Calculated properties

rutile hafnia
functional: DFT (PBE)
theoretical minimum vertical band gap: 3.965 eV
measured: HfO2 (phase not stated): smallest direct gap 5.9 eV

Si₃GeO₈ (C2)
functional: PBE0@PBE
theoretical minimum vertical band gap: 7.516 eV

Mo4S3Se3Te2 (P3m1), +0.8% biaxial strain in the (0001) plane
functional: DFT (PBE)
remark: doubtful: the gap is so narrow that the bands may be crossed or inverted
theoretical minimum vertical band gap: 0.488 eV

14H-silicon carbide, +1.6% [1-100] uniaxial strain, lateral dimensions fixed
functional: DFT (PBEsol)
theoretical minimum vertical band gap: 2.754 eV
measured: unstrained SiC (cubic, F-43m): smallest direct gap 6.0 eV (300 K)

TiGeO₄ (Pmn2₁)
functional: DFT (PBE)
theoretical minimum vertical band gap: 1.556 eV

ScPb₂SbO₆ (P4/mmm)
functional: hybrid DFT (HSE06)
theoretical minimum vertical band gap: 3.427 eV

SnPb₂SeTe₂ (P3m1)
functional: r2SCAN+rVV10
theoretical minimum vertical band gap: 0.567 eV

Al5PAs4 (Cm)
functional: DFT (PBEsol)
theoretical minimum vertical band gap: 1.796 eV